Calculated properties

O_ad on acac/Ir(211) with an acac areal density of 1.6 nm⁻², 1.82 nm² cell, acac: acetylacetonate by optB88-vdW//rev-vdW-DF2 (remark: the same calculation in rev-vdW-DF2 missed its lab check on clean surfaces; the layer has a lower arrangement that the search missed; the search may have missed a lower arrangement of the layer) => formation energy w.r.t. H2O(g) + H2(g) -0.20 eV
MgZnO2 (Pmc2₁) with 3.12% Nb on the Mg site, 6.6×10²⁰ Nb atoms/cm³, ordered alloy, periodic dopants in charge state q = 0, undoped lattice parameters from r2SCAN, w/o SOC by r²SCAN (remark: not checked against measurements) => EF − EC (rigid-band approximation, undoped host at the same electron concentration) 0.752 eV, DOS at the Fermi level in the rigid-band approximation (undoped host, same electron density) 1.6e+21 per eV per cm³
gallium nitride (GaN) in P6_3mc, No. 186, Cd on Ga's site at the threading mixed (a+c) dislocation, 1/3⟨11-23⟩(1-100) slip system, dislocation line along [0001], lowest-energy core configuration found, 1 defect per 10.4 Å of dislocation length by r²SCAN (remark: this method missed its lab check in Si; may not be converged with the cell's size; the clean core glided as it trapped holes) => binding energy to the dislocation (positive = attractive) at a Fermi level 0.5 eV above the VBM 2.27 eV, binding energy to the dislocation (positive = attractive) at a Fermi level 1.99 eV above the VBM 1.83 eV
B1 SrO with 4 substitutional Mg on the Sr sublattice per 16-formula-unit supercell, one quasirandom arrangement, vanishing stress tensor, sp. gr. P1, pseudocubic directions labeled so that a ≤ b ≤ c by PBEsol (remark: not checked against measurements) => unit cell parameter a 4.936 Å, b-axis lattice constant 4.957 Å, lattice parameter c 5.020 Å, cell volume per formula unit 30.71 Å³, greatest deviation of any interaxial angle from 90° 0.5 deg
scission of the Zn-O linkage in Zn(OH)(H2O)2-OZn(OH)(H2O)2, a cluster model for an oxide containing In, Ga, Zn or Sn such as IGZO or ITO, by H2C2O4 in water, 3 additional explicit water molecules, 1 M etchant, pathway in which the metal first binds the incoming group by PBE0-D3(BJ)/SMD//B3LYP-D4 (remark: this method missed its lab check; includes the metal's uptake of water; the metal may hold too few waters; forms with a further bridge, which can be much lower, were left out) => ΔGRC relative to isolated reactants (T = 25 °C) -76.3 kJ/mol, relative Gibbs energy of intermediate 1 (bond intact, new group other than H2O on the metal center, 25 °C, separated reactants = 0) -78.9 kJ/mol
intermediate of the gas-phase ligand exchange Ni(dmap)2 + AlH3 → NiH(dmap) + AlH2(dmap), singlet, with both the old and the new bonds, off the path; dmap: 1-dimethylamino-2-propoxide by PBE0-D3(BJ)//ωB97X-D3(BJ) (remark: not checked against measurements; spin-contaminated) => H(298 K) − ΣH(free reactants, 298 K) -169.3 kJ/mol
bare Cu(100), ordered monolayer of C6H6O (R-OH → RO* + ½ H2, R = phenyl) by BEEF-vdW on rev-vdW-DF2 geometries (remark: this kind of calculation missed its lab check) => coverage Γ of lowest E per molecule (tested at 3.94, 4.51 and 5.26) 4.51 molecules/nm²
aqueous cleavage of the Si-O bond of Si(OH)3-OC2H5 (a cluster model of deposited SiO2) by water (helped by H3PO4), 1 M etchant, 3 more waters treated explicitly, associative channel by LC-ωPBE-D3(BJ)/SMD//B3LYP-D4 (remark: this method missed its lab check) => ΔGRC relative to isolated reactants (T = 25 °C) 21.8 kJ/mol, ΔG for forming the first intermediate, an adduct, from the separate reactants at 25 °C 67.4 kJ/mol, Gibbs free energy of the second transition state (H transfer) relative to the separated reactants at 25 °C 64.2 kJ/mol, Gibbs energy ΔG of the 2nd intermediate (addition complex) relative to the infinitely separated reactants at 25 °C 67.7 kJ/mol, ΔG(separated reactants → product complex) at 25 °C 8.2 kJ/mol
product-side complex on the gas-phase ligand-exchange pathway from ZrCl4 + Ga(CH3)3 to Zr(CH3)Cl3 + Ga(CH3)2Cl, singlet state by r2SCAN-D4//ωB97X-D3(BJ) (remark: not checked against measurements) => H(298 K) − ΣH(free reactants, 298 K) -46.6 kJ/mol
gaseous W(CO)(N2), name: carbonyl(dinitrogen)tungsten by G0W0@ωB97X-D3(BJ)//ωB97X-D3(BJ) (remark: not checked against measurements; a ground state's spin is unsure) => binding energy of the occupied level numbered 7 from the HOMO, degenerate sets counted once 14.5 eV, binding energy of the occupied level numbered 8 from the HOMO, degenerate sets counted once 14.8 eV, binding energy of the occupied level numbered 9 from the HOMO, degenerate sets counted once 16.2 eV, binding energy of the occupied level numbered 10 from the HOMO, degenerate sets counted once 16.7 eV, binding energy of the occupied level numbered 11 from the HOMO, degenerate sets counted once 17.9 eV, binding energy of the occupied level numbered 12 from the HOMO, degenerate sets counted once 20.2 eV
ordered Hf0.5Zr0.5O2 in Pc, No. 7, titanium–carbon defect pair (Ti_Hf–C_O), polar orthorhombic phase, Hf and Zr in alternate (001) planes, charge +1, spin 1/2, on the O site with 2 Hf and 1 Zr at a mean 2.11 Å, about C1 symmetry, nucleus: Zr with 6 O at 2.03 to 2.28 Å and 1 C at 2.59 Å, 2.59 Å from the atom with the most spin by HSE06 (remark: hardly checked against measurements for such a metal; this charge is never the stable one; the isotropic part lacks core polarization) => anisotropic component (A∥ − A_iso)/2 of the ⁹¹Zr hyperfine tensor -9.60 MHz
reaction SiH3CH3* → CH3* + SiH3* on Ru/Si-terminated CsCl-type RuSi(110) precovered with 6.2 CO per nm², cell cross-section 0.97 nm^2 by harmonic transition-state theory on optB88-vdW//rev-vdW-DF2 (remark: the same calculation in rev-vdW-DF2 missed its lab check on clean surfaces' barriers; it may split as it lands; the surface itself rearranges) => log10 of the forward rate coefficient in s⁻¹ at 200 °C -3.6, log10 of the forward rate coefficient in s⁻¹ at 300 °C -0.8, log10 of the forward rate coefficient in s⁻¹ at 400 °C 1.1
AlH3* dissociating to AlH2* + H* on Al/Cu-terminated θ-CuAl2(101) by rev-vdW-DF2 (remark: this method missed its lab check) => forward barrier Ea,fwd, referenced to the adsorbed reactant 0.20 eV, Ea,app (from the gas-phase reactant) -1.39 eV
Ru(0001)-(2×2) with 0.25 ML of O in hcp sites, C atom (bonded to 3 H and N; C-N 1.47 Å; one of 3 alike) of intact adsorbed Hf(NEtMe)4, adsorbed at a surface density of 0.57 × 10¹⁴ per cm² by RPBE ΔSCF on r2SCAN+rVV10 geometries (remark: its lab check passed, but had no case like this) => EB(C 1s) (EF = 0, calibrated to one experimental line) 285.13 eV
SiH3SiH2SiH2 adsorbed on silicon-terminated TaSi2(10-12) after deposition of 11.8 at./nm² of silicon, cell cross-section 1.53 nm^2 by optB88-vdW//rev-vdW-DF2 (remark: the same calculation in rev-vdW-DF2 missed its lab check on clean surfaces; an adsorbed state may be short-lived) => ΔE_ads relative to the clean surface (positive = weaker adsorption) 0.24 eV
the aqueous cleavage of the Si-O bond of Si(OH)3-OAs(OH)2 (a cluster model of arsenic-doped oxide) by HF with H3PO4, 3 further explicit waters, etchant at 1 mol/L, its parts already together, associative path by PBE0-D3(BJ)/SMD//B3LYP-D4 (remark: this method missed its lab check) => Gibbs free energy barrier at 25 °C (largest rise from the reactants or any preceding minimum) 47.3 kJ/mol, log10 of the Eyring rate constant per bond (s⁻¹) at 25 °C and 1 M preassociated etchant 4.5
H-terminated AlN(0001)-(2×2) with N adatoms, reaction CH3(g) + H* → CH4(g) (abstraction by a radical) at a surface N adatom, periodic surface cell, 1.00 nm² by transition-state theory on ωB97M-V//r2SCAN+rVV10 (remark: r2SCAN+rVV10 missed its lab check on barriers; a higher saddle may lie on the way; an electron probably moves on adsorption; the barrier may be largely the molecule's release from another site; the surface has already gained unpaired spins) => base-10 logarithm of the rate constant (s⁻¹) at 1100 °C, with the adsorbed state as the initial state 8.7, base-10 logarithm of the rate constant (s⁻¹) at 1350 °C, with the adsorbed state as the initial state 9.5, base-10 logarithm of the rate constant (s⁻¹) at 1600 °C, with the adsorbed state as the initial state 10.0
O vacancy near the interface of amorphous Al2O3 on single-layer WSe2, d_int = 1.7 Å (in a-Al2O3, from interface #1) by HISS (remark: one site in one model; a metastable level in HSE06; a lower structure may be missing; the same calculation in HSE06 missed its lab check) => (+2/+1) charge transition level above the VBM of monolayer WSe2 0.52 eV
germanium (Ge) in Fd-3m, No. 227, interstitial F at the perfect screw dislocation, Burgers vector 1/2⟨110⟩, line along ⟨110⟩, core structure: glide set, reconstructed with a double period, one defect per 16.1 Å of line by r²SCAN => shortest interatomic distance to F at the core in charge state +1 2.01 Å, Löwdin atomic charge of F at the dislocation core (defect charge state +1) -0.46 e, distance r from the core center, most stable site, charge state +1 0.4 Å, excess Voronoi volume, in the undecorated dislocation core, of the lowest-energy site for defect charge +1 3.5 %
reaction 11/8 Mo5Si3(s) + MoF6(g) → 21/8 Mo3Si(s) + 3/2 SiF4(g) by r2SCAN+rVV10//rev-vdW-DF2 (remark: this method missed its lab check, putting depositions too far uphill) => ZPE-uncorrected reaction energy (electronic energies only) -5.55 eV, free energy change of the reaction at 200 °C, 1 bar of each gas -5.81 eV, free energy change of the reaction at 300 °C, 1 bar of each gas -5.87 eV, free energy change of the reaction at 400 °C, 1 bar of each gas -5.93 eV
PbZrO3 in Pbam, Ta on Zr's site, with the pure elements as reservoirs by HSE06 (remark: a hybrid suits this metal reservoir poorly; not checked against measurements) => energy of defect formation with the Fermi level at the gap centre 0.79 eV, equilibrium charge state for a mid-gap Fermi level 1 e, defect formation energy at the valence band maximum (q = +1) -1.18 eV
Nb4N3 in I4/mmm, No. 139, interstitial chlorine diffusion, kick-out path with Cl replacing lattice N, fastest axis [001] by r2SCAN+rVV10 + harmonic transition-state theory on rescaled r2SCAN geometries and vibrations (remark: not checked against measurements; the small cell strains the saddle, raising its energy; a lower path may have been missed; most of the impurity would be trapped at vacancies, so a measured diffusivity would be lower) => common logarithm of the diffusion constant in m² s⁻¹ at 100 °C -62.1, common logarithm of the diffusion constant in m² s⁻¹ at 400 °C -36.9, common logarithm of the diffusion constant in m² s⁻¹ at 800 °C -25.2, Arrhenius activation energy Ea of diffusion at 400 °C 4.19 eV, log₁₀[D₀/(m² s⁻¹)] at 400 °C -5.5
gallium phosphide (GaP) in F-43m, No. 216, In on Ga's site at the P core of the perfect 60° dislocation, Burgers vector 1/2⟨110⟩, line along ⟨110⟩, glide plane (111), core structure: glide set, with a 5/7 ring and a single period, one defect per 15.4 Å of line by r²SCAN => nearest-neighbour distance of In in the bulk, charge state 0 2.50 Å, net charge on the indium atom from Löwdin population analysis, for the bulk defect with total charge 0 0.32 e, relaxation volume in the bulk, charge state 0 10.0 Å³
Si0.5Ge0.5(100) with OH and H coadsorbed at the Si and Ge sites, respectively, of every dimer, on alternate sides of the row, N atom (in F2N; bonded to 2 F, and to Ge of the surface) of reacted NF3 (split into F2N (on Ge) and F (on Si)), adsorbed at a surface density of 0.82 × 10¹⁴ per cm² by HSE06 ΔSCF on r2SCAN+rVV10 geometries (remark: one random arrangement of the alloy; other products may be lower; less sure, as electrons probably drifted into a level that the hole pulls down) => N 1s core-level binding energy (CLBE, from the surface's pre-adsorption vacuum level, aligned to one measured peak) 406.60 eV